Relaxed structures from a DFT study of interstitial N at the threading edge (a-type) dislocation in AlN (P63mc)

They can include metastable forms and reference structures, such as a clean host or a free molecule. Learned potentials proposed many of the starting structures, and made any amorphous part.

The defect in the perfect supercell (Al336N337, charge -1), relaxed in r2SCAN:
673
Lattice="17.088 -18.8346 0 20.1949 18.8346 0 0 0 9.9566" pbc="T T T"
N 16.593 -16.757 1.499
N 18.627 -14.371 1.858
N 21.746 -14.361 1.887
N 15.491 -14.268 1.878
N 10.862 -11.652 1.88
N 20.194 -11.665 1.877
N 23.301 -11.664 1.883
N 13.958 -11.627 1.875
N 17.087 -11.646 1.874
N 9.317 -8.968 1.884
N 12.419 -8.956 1.881
N 15.534 -8.961 1.881
N 18.644 -8.965 1.879
N 21.749 -8.972 1.882
N 24.855 -8.972 1.884
N 7.772 -6.283 1.886
N 10.875 -6.274 1.885
N 13.983 -6.274 1.884
N 17.091 -6.276 1.883
N 20.197 -6.278 1.883
N 23.302 -6.28 1.884
N 26.407 -6.281 1.884
N 29.514 -6.28 1.883
N 6.228 -3.599 1.888
N 9.33 -3.589 1.887
N 12.434 -3.586 1.886
N 15.539 -3.586 1.885
N 18.644 -3.587 1.885
N 21.749 -3.588 1.884
N 24.853 -3.59 1.884
N 27.958 -3.591 1.882
N 31.065 -3.592 1.879
N 1.624 -0.957 1.87
N 4.694 -0.915 1.895
N 7.787 -0.901 1.888
N 10.887 -0.897 1.887
N 13.989 -0.895 1.886
N 17.092 -0.895 1.886
N 20.195 -0.896 1.885
N 23.299 -0.898 1.884
N 26.402 -0.899 1.883
N 29.505 -0.9 1.88
N 32.608 -0.903 1.874
N 35.739 -0.875 1.858
N 3.195 1.763 1.87
N 6.261 1.794 1.882
N 9.343 1.796 1.886
N 12.439 1.796 1.886
N 15.54 1.796 1.886
N 18.643 1.795 1.886
N 21.745 1.794 1.885
N 24.846 1.794 1.884
N 27.942 1.794 1.881
N 31.026 1.796 1.875
N 34.081 1.789 1.877
N 7.774 4.485 1.885
N 10.881 4.486 1.886
N 13.985 4.487 1.886
N 17.089 4.487 1.886
N 20.193 4.486 1.886
N 23.297 4.485 1.885
N 26.399 4.485 1.883
N 29.5 4.488 1.88
N 32.596 4.498 1.873
N 9.323 7.175 1.885
N 12.43 7.176 1.885
N 15.536 7.177 1.886
N 18.641 7.177 1.885
N 21.746 7.176 1.885
N 24.851 7.174 1.885
N 27.955 7.175 1.883
N 10.874 9.865 1.884
N 13.982 9.867 1.884
N 17.088 9.868 1.885
N 20.194 9.866 1.885
N 23.301 9.863 1.885
N 26.409 9.86 1.885
N 24.863 12.54 1.885
N 15.535 12.558 1.882
N 18.643 12.56 1.883
N 21.749 12.553 1.885
N 23.324 15.208 1.882
N 17.09 15.251 1.876
N 20.202 15.256 1.887
Al 13.971 -15.243 2.441
Al 20.174 -15.28 2.464
Al 17.048 -15.24 2.477
Al 12.422 -12.551 2.465
Al 18.63 -12.574 2.454
Al 21.741 -12.568 2.469
Al 15.514 -12.521 2.469
Al 10.873 -9.864 2.471
Al 13.973 -9.851 2.47
Al 17.089 -9.864 2.468
Al 20.192 -9.874 2.468
Al 23.299 -9.871 2.472
Al 26.408 -9.867 2.474
Al 9.325 -7.177 2.474
Al 12.428 -7.17 2.474
Al 15.537 -7.174 2.472
Al 18.643 -7.177 2.471
Al 21.748 -7.18 2.472
Al 24.854 -7.178 2.473
Al 27.962 -7.176 2.473
Al 4.678 -4.505 2.477
Al 7.778 -4.491 2.477
Al 10.881 -4.484 2.476
Al 13.986 -4.484 2.475
Al 17.091 -4.485 2.474
Al 20.196 -4.487 2.474
Al 23.301 -4.488 2.473
Al 26.408 -4.487 2.473
Al 29.515 -4.485 2.471
Al 3.151 -1.847 2.476
Al 6.239 -1.807 2.482
Al 9.335 -1.797 2.477
Al 12.436 -1.794 2.476
Al 15.54 -1.794 2.475
Al 18.644 -1.795 2.475
Al 21.748 -1.796 2.474
Al 24.853 -1.796 2.473
Al 27.958 -1.796 2.471
Al 31.065 -1.795 2.468
Al 34.183 -1.776 2.454
Al 4.73 0.887 2.476
Al 7.796 0.894 2.478
Al 10.888 0.897 2.477
Al 13.988 0.898 2.476
Al 17.091 0.897 2.476
Al 20.195 0.896 2.475
Al 23.298 0.896 2.474
Al 26.399 0.895 2.472
Al 29.495 0.896 2.47
Al 32.579 0.896 2.468
Al 35.702 0.927 2.477
Al 6.216 3.586 2.474
Al 9.326 3.588 2.475
Al 12.432 3.589 2.476
Al 15.537 3.589 2.476
Al 18.642 3.589 2.475
Al 21.746 3.588 2.475
Al 24.851 3.587 2.473
Al 27.955 3.587 2.47
Al 31.059 3.588 2.465
Al 7.766 6.277 2.473
Al 10.875 6.28 2.475
Al 13.983 6.281 2.475
Al 17.088 6.281 2.475
Al 20.194 6.28 2.475
Al 23.299 6.279 2.474
Al 26.406 6.278 2.473
Al 29.512 6.278 2.47
Al 12.429 8.971 2.474
Al 15.536 8.973 2.474
Al 18.641 8.972 2.474
Al 21.747 8.97 2.474
Al 24.854 8.968 2.474
Al 27.963 8.966 2.473
Al 13.983 11.663 2.472
Al 17.09 11.666 2.472
Al 20.195 11.663 2.473
Al 23.303 11.658 2.475
Al 26.415 11.651 2.475
Al 15.538 14.358 2.468
Al 18.646 14.363 2.469
Al 21.75 14.351 2.474
Al 20.212 17.076 2.464
Al 1.813 0.747 2.615
N 17.387 -17.213 2.698
N 13.956 -15.233 4.347
N 20.2 -15.26 4.366
N 17.057 -15.153 4.398
N 21.751 -12.558 4.369
N 12.416 -12.545 4.367
N 15.515 -12.515 4.366
N 18.647 -12.543 4.354
N 10.871 -9.861 4.371
N 17.089 -9.857 4.368
N 20.198 -9.863 4.368
N 23.303 -9.867 4.372
N 26.41 -9.866 4.373
N 13.974 -9.847 4.37
N 9.325 -7.175 4.374
N 12.428 -7.168 4.373
N 15.537 -7.17 4.372
N 18.644 -7.173 4.371
N 21.75 -7.176 4.372
N 24.855 -7.177 4.373
N 27.962 -7.177 4.373
N 4.679 -4.503 4.377
N 7.779 -4.49 4.376
N 10.882 -4.483 4.375
N 13.986 -4.482 4.374
N 17.092 -4.483 4.373
N 20.196 -4.485 4.373
N 23.301 -4.486 4.373
N 26.406 -4.487 4.372
N 29.512 -4.487 4.371
N 3.144 -1.836 4.377
N 6.237 -1.805 4.38
N 9.336 -1.797 4.377
N 12.437 -1.794 4.376
N 15.54 -1.793 4.375
N 18.644 -1.794 4.374
N 21.747 -1.795 4.374
N 24.85 -1.796 4.373
N 27.954 -1.797 4.371
N 31.059 -1.799 4.368
N 34.165 -1.805 4.353
N 4.717 0.888 4.377
N 7.796 0.893 4.377
N 10.889 0.896 4.376
N 13.989 0.897 4.376
N 17.091 0.897 4.375
N 20.194 0.896 4.375
N 23.296 0.895 4.374
N 26.396 0.895 4.372
N 29.491 0.894 4.369
N 32.575 0.893 4.365
N 35.632 0.877 4.398
N 6.224 3.586 4.375
N 9.329 3.588 4.375
N 12.433 3.589 4.376
N 15.537 3.589 4.375
N 18.641 3.588 4.375
N 21.745 3.587 4.375
N 24.848 3.587 4.373
N 27.95 3.587 4.371
N 31.051 3.59 4.366
N 7.771 6.279 4.373
N 10.877 6.279 4.375
N 13.983 6.28 4.375
N 17.088 6.279 4.375
N 20.193 6.279 4.375
N 23.298 6.278 4.374
N 26.403 6.278 4.373
N 29.508 6.28 4.37
N 12.429 8.969 4.374
N 15.535 8.97 4.374
N 18.641 8.969 4.374
N 21.747 8.968 4.375
N 24.854 8.967 4.374
N 27.961 8.967 4.373
N 13.98 11.659 4.372
N 17.088 11.66 4.372
N 20.195 11.658 4.373
N 23.304 11.655 4.375
N 26.416 11.652 4.375
N 15.531 14.347 4.368
N 21.755 14.345 4.375
N 18.643 14.35 4.369
N 20.208 17.044 4.366
N 1.719 0.802 4.513
Al 17.119 -17.059 4.693
Al 15.501 -14.321 4.944
Al 18.638 -14.343 4.944
Al 32.62 -0.894 4.95
Al 35.72 -0.897 4.944
Al 34.133 1.807 4.944
Al 21.746 -14.355 4.956
Al 10.869 -11.657 4.959
Al 17.085 -11.661 4.95
Al 20.192 -11.662 4.954
Al 23.3 -11.664 4.961
Al 13.969 -11.644 4.959
Al 9.32 -8.97 4.963
Al 12.424 -8.963 4.962
Al 15.534 -8.968 4.958
Al 18.642 -8.971 4.958
Al 21.748 -8.972 4.96
Al 24.854 -8.972 4.962
Al 7.772 -6.282 4.965
Al 10.876 -6.277 4.964
Al 13.984 -6.278 4.962
Al 17.09 -6.279 4.962
Al 20.196 -6.281 4.962
Al 23.302 -6.281 4.962
Al 26.408 -6.28 4.962
Al 29.516 -6.278 4.961
Al 6.225 -3.595 4.967
Al 9.328 -3.589 4.966
Al 12.434 -3.588 4.965
Al 15.539 -3.588 4.964
Al 18.644 -3.589 4.963
Al 21.749 -3.59 4.963
Al 24.854 -3.59 4.962
Al 27.961 -3.589 4.961
Al 31.068 -3.587 4.958
Al 1.588 -0.953 5.012
Al 4.677 -0.906 4.966
Al 7.782 -0.9 4.968
Al 10.884 -0.897 4.966
Al 13.988 -0.897 4.965
Al 17.092 -0.897 4.964
Al 20.196 -0.898 4.964
Al 23.3 -0.898 4.963
Al 26.405 -0.898 4.961
Al 29.511 -0.897 4.958
Al 3.174 1.792 5.013
Al 6.245 1.792 4.97
Al 9.337 1.795 4.967
Al 12.437 1.795 4.966
Al 15.539 1.795 4.965
Al 18.643 1.795 4.965
Al 21.746 1.794 4.964
Al 24.849 1.793 4.963
Al 27.95 1.794 4.961
Al 31.047 1.795 4.958
Al 7.771 4.484 4.964
Al 10.878 4.486 4.965
Al 13.984 4.487 4.965
Al 17.089 4.487 4.965
Al 20.194 4.486 4.964
Al 23.299 4.485 4.964
Al 26.403 4.484 4.962
Al 29.508 4.485 4.959
Al 32.612 4.489 4.95
Al 9.321 7.175 4.963
Al 12.429 7.177 4.964
Al 15.536 7.178 4.964
Al 18.641 7.178 4.964
Al 21.747 7.176 4.964
Al 24.853 7.174 4.963
Al 27.959 7.174 4.962
Al 10.874 9.866 4.963
Al 13.982 9.868 4.963
Al 17.089 9.87 4.963
Al 20.194 9.868 4.964
Al 23.301 9.865 4.964
Al 26.41 9.861 4.964
Al 24.862 12.545 4.966
Al 15.535 12.559 4.96
Al 18.642 12.562 4.961
Al 21.749 12.556 4.964
Al 23.319 15.223 4.97
Al 17.087 15.251 4.954
Al 20.197 15.253 4.956
N 17.095 -17.045 6.765
N 15.497 -14.327 6.833
N 18.667 -14.337 6.834
N 35.729 -0.926 6.833
N 34.136 1.813 6.833
N 21.759 -14.349 6.858
N 10.865 -11.654 6.859
N 17.087 -11.657 6.852
N 20.199 -11.656 6.856
N 23.305 -11.66 6.861
N 13.969 -11.646 6.857
N 9.318 -8.968 6.862
N 12.423 -8.962 6.861
N 15.534 -8.965 6.858
N 18.643 -8.967 6.858
N 21.75 -8.969 6.86
N 24.856 -8.97 6.862
N 7.771 -6.281 6.864
N 10.875 -6.276 6.863
N 13.983 -6.276 6.862
N 17.091 -6.277 6.861
N 20.197 -6.278 6.862
N 23.302 -6.279 6.862
N 26.408 -6.28 6.862
N 29.515 -6.28 6.861
N 6.223 -3.594 6.867
N 9.328 -3.589 6.865
N 12.433 -3.586 6.864
N 15.539 -3.586 6.863
N 18.644 -3.587 6.863
N 21.749 -3.588 6.863
N 24.854 -3.589 6.862
N 27.959 -3.59 6.861
N 31.066 -3.59 6.858
N 1.567 -0.937 6.896
N 4.675 -0.904 6.867
N 7.78 -0.899 6.867
N 10.884 -0.897 6.865
N 13.988 -0.895 6.865
N 17.092 -0.896 6.864
N 20.195 -0.897 6.864
N 23.299 -0.898 6.863
N 26.403 -0.899 6.861
N 29.508 -0.899 6.858
N 32.617 -0.898 6.851
N 3.149 1.803 6.896
N 6.236 1.792 6.869
N 9.335 1.795 6.866
N 12.437 1.796 6.865
N 15.539 1.796 6.865
N 18.643 1.795 6.864
N 21.746 1.794 6.864
N 24.848 1.794 6.862
N 27.949 1.794 6.86
N 31.048 1.796 6.857
N 7.775 4.484 6.864
N 10.88 4.486 6.865
N 13.985 4.486 6.865
N 17.089 4.486 6.864
N 20.194 4.486 6.864
N 23.297 4.485 6.863
N 26.401 4.485 6.862
N 29.503 4.487 6.858
N 32.605 4.493 6.853
N 9.324 7.175 6.863
N 12.43 7.176 6.864
N 15.536 7.177 6.864
N 18.641 7.176 6.864
N 21.746 7.175 6.864
N 24.851 7.174 6.863
N 27.956 7.175 6.861
N 10.875 9.865 6.863
N 13.981 9.866 6.863
N 17.088 9.867 6.863
N 20.194 9.865 6.863
N 23.301 9.863 6.864
N 26.408 9.862 6.864
N 24.861 12.547 6.865
N 15.533 12.555 6.86
N 18.642 12.555 6.861
N 21.751 12.552 6.864
N 17.085 15.242 6.856
N 20.198 15.239 6.858
N 23.314 15.231 6.869
Al 17.078 -15.241 7.331
Al 35.718 0.902 7.331
Al 13.972 -15.243 7.443
Al 12.423 -12.554 7.446
Al 15.526 -12.554 7.442
Al 18.639 -12.56 7.442
Al 21.747 -12.56 7.447
Al 13.978 -9.862 7.449
Al 17.087 -9.87 7.445
Al 20.194 -9.87 7.448
Al 18.642 -7.178 7.45
Al 29.516 -4.483 7.449
Al 27.96 -1.794 7.449
Al 31.069 -1.791 7.445
Al 34.176 -1.789 7.442
Al 1.55 0.899 7.379
Al 29.507 0.897 7.448
Al 32.614 0.902 7.442
Al 27.957 3.587 7.45
Al 31.063 3.589 7.445
Al 29.513 6.278 7.449
Al 15.535 14.353 7.448
Al 18.642 14.354 7.447
Al 20.197 -15.241 7.456
Al 10.873 -9.865 7.45
Al 23.301 -9.869 7.45
Al 26.409 -9.867 7.452
Al 9.324 -7.177 7.453
Al 12.429 -7.173 7.452
Al 15.536 -7.176 7.45
Al 21.749 -7.178 7.451
Al 24.855 -7.177 7.451
Al 27.962 -7.175 7.451
Al 4.67 -4.493 7.456
Al 7.775 -4.488 7.455
Al 10.88 -4.485 7.454
Al 13.985 -4.485 7.453
Al 17.091 -4.486 7.452
Al 20.196 -4.487 7.452
Al 23.302 -4.487 7.452
Al 26.408 -4.486 7.451
Al 3.123 -1.806 7.467
Al 6.224 -1.798 7.455
Al 9.33 -1.796 7.455
Al 12.435 -1.794 7.455
Al 15.539 -1.794 7.454
Al 18.644 -1.795 7.453
Al 21.748 -1.795 7.452
Al 24.854 -1.795 7.451
Al 4.68 0.891 7.467
Al 7.782 0.895 7.457
Al 10.884 0.897 7.455
Al 13.987 0.897 7.455
Al 17.091 0.897 7.454
Al 20.195 0.897 7.453
Al 23.299 0.896 7.452
Al 26.403 0.896 7.451
Al 6.216 3.587 7.453
Al 9.325 3.588 7.454
Al 12.432 3.589 7.454
Al 15.537 3.589 7.454
Al 18.642 3.589 7.454
Al 21.747 3.588 7.453
Al 24.852 3.587 7.452
Al 7.767 6.277 7.452
Al 10.876 6.279 7.453
Al 13.983 6.28 7.454
Al 17.089 6.281 7.453
Al 20.194 6.28 7.453
Al 23.3 6.279 7.453
Al 26.406 6.278 7.452
Al 12.428 8.97 7.452
Al 15.535 8.972 7.452
Al 18.641 8.972 7.453
Al 21.747 8.97 7.453
Al 24.855 8.968 7.453
Al 27.963 8.967 7.452
Al 13.982 11.662 7.451
Al 17.089 11.663 7.451
Al 20.195 11.662 7.452
Al 23.303 11.658 7.454
Al 26.413 11.655 7.454
Al 21.75 14.351 7.453
Al 20.19 17.038 7.455
N 17.078 -15.193 9.216
N 35.677 0.879 9.216
N 13.975 -15.244 9.345
N 12.421 -12.551 9.344
N 18.641 -12.552 9.342
N 21.75 -12.56 9.348
N 15.525 -12.539 9.338
N 10.872 -9.863 9.35
N 13.977 -9.855 9.347
N 17.088 -9.86 9.345
N 20.196 -9.866 9.348
N 15.537 -7.171 9.35
N 18.644 -7.174 9.349
N 29.513 -4.486 9.349
N 27.955 -1.797 9.349
N 31.061 -1.796 9.344
N 34.17 -1.795 9.342
N 1.547 0.901 9.318
N 26.399 0.895 9.35
N 29.5 0.895 9.346
N 32.601 0.896 9.338
N 27.953 3.587 9.349
N 31.058 3.589 9.344
N 29.51 6.279 9.348
N 15.533 14.35 9.348
N 18.644 14.352 9.348
N 20.195 -15.249 9.354
N 23.303 -9.868 9.35
N 26.41 -9.866 9.352
N 9.324 -7.176 9.352
N 12.429 -7.17 9.351
N 21.749 -7.177 9.351
N 24.855 -7.177 9.351
N 27.962 -7.176 9.351
N 4.672 -4.493 9.354
N 7.777 -4.489 9.354
N 10.881 -4.484 9.353
N 13.986 -4.483 9.352
N 17.091 -4.483 9.352
N 20.196 -4.485 9.351
N 23.301 -4.487 9.351
N 26.406 -4.487 9.351
N 3.127 -1.803 9.359
N 6.231 -1.801 9.355
N 9.333 -1.796 9.355
N 12.436 -1.794 9.354
N 15.54 -1.793 9.353
N 18.643 -1.794 9.353
N 21.747 -1.795 9.352
N 24.851 -1.796 9.351
N 4.68 0.885 9.359
N 7.784 0.893 9.354
N 10.885 0.896 9.354
N 13.988 0.898 9.354
N 17.091 0.897 9.354
N 20.194 0.896 9.353
N 23.297 0.895 9.352
N 6.218 3.586 9.354
N 9.327 3.588 9.354
N 12.432 3.589 9.354
N 15.537 3.589 9.354
N 18.641 3.588 9.353
N 21.745 3.587 9.353
N 24.849 3.587 9.351
N 7.77 6.277 9.352
N 10.877 6.279 9.353
N 13.983 6.28 9.353
N 17.088 6.279 9.353
N 20.193 6.279 9.353
N 23.298 6.278 9.352
N 26.404 6.278 9.351
N 12.429 8.969 9.352
N 15.535 8.97 9.352
N 18.641 8.97 9.352
N 21.747 8.969 9.353
N 24.854 8.968 9.353
N 27.962 8.968 9.351
N 13.981 11.66 9.351
N 17.089 11.661 9.351
N 20.195 11.66 9.352
N 23.303 11.658 9.354
N 26.414 11.655 9.353
N 21.751 14.35 9.353
N 20.196 17.043 9.354
Al 17.034 -17.01 9.717
Al 18.615 -14.365 9.909
Al 21.741 -14.357 9.945
Al 15.541 -14.348 9.932
Al 10.872 -11.66 9.938
Al 13.977 -11.655 9.934
Al 17.082 -11.662 9.931
Al 20.19 -11.667 9.934
Al 23.298 -11.665 9.94
Al 9.321 -8.97 9.941
Al 12.426 -8.966 9.939
Al 15.534 -8.969 9.937
Al 18.641 -8.972 9.936
Al 21.747 -8.974 9.939
Al 24.854 -8.972 9.94
Al 7.771 -6.282 9.943
Al 10.877 -6.278 9.942
Al 13.984 -6.278 9.94
Al 17.09 -6.28 9.94
Al 20.196 -6.281 9.94
Al 23.301 -6.281 9.94
Al 26.408 -6.28 9.94
Al 29.516 -6.277 9.94
Al 6.222 -3.593 9.944
Al 9.328 -3.589 9.943
Al 12.433 -3.588 9.943
Al 15.539 -3.588 9.942
Al 18.644 -3.589 9.941
Al 21.749 -3.59 9.941
Al 24.855 -3.59 9.94
Al 27.961 -3.588 9.939
Al 31.069 -3.585 9.936
Al 1.562 -0.887 9.928
Al 4.675 -0.904 9.95
Al 7.778 -0.899 9.944
Al 10.883 -0.897 9.944
Al 13.987 -0.897 9.943
Al 17.091 -0.897 9.943
Al 20.196 -0.898 9.942
Al 23.301 -0.898 9.941
Al 26.406 -0.898 9.939
Al 29.512 -0.897 9.936
Al 32.619 -0.891 9.93
Al 35.727 -0.867 9.909
Al 3.103 1.782 9.929
Al 6.225 1.791 9.942
Al 9.331 1.794 9.943
Al 12.435 1.795 9.943
Al 15.539 1.795 9.943
Al 18.643 1.795 9.943
Al 21.747 1.794 9.942
Al 24.851 1.793 9.941
Al 27.955 1.793 9.938
Al 31.06 1.794 9.934
Al 34.175 1.786 9.932
Al 7.767 4.483 9.942
Al 10.877 4.486 9.943
Al 13.984 4.487 9.943
Al 17.089 4.487 9.943
Al 20.194 4.486 9.943
Al 23.299 4.485 9.942
Al 26.405 4.484 9.94
Al 29.512 4.484 9.938
Al 32.62 4.484 9.934
Al 9.32 7.174 9.942
Al 12.429 7.177 9.942
Al 15.536 7.178 9.942
Al 18.641 7.178 9.942
Al 21.747 7.177 9.942
Al 24.853 7.175 9.942
Al 27.961 7.173 9.94
Al 10.874 9.866 9.941
Al 13.982 9.868 9.941
Al 17.089 9.87 9.941
Al 20.195 9.869 9.942
Al 23.301 9.866 9.942
Al 26.41 9.862 9.942
Al 15.536 12.561 9.939
Al 18.643 12.564 9.94
Al 21.749 12.559 9.942
Al 24.86 12.551 9.943
Al 23.31 15.24 9.941
Al 17.09 15.256 9.934
Al 20.196 15.258 9.945
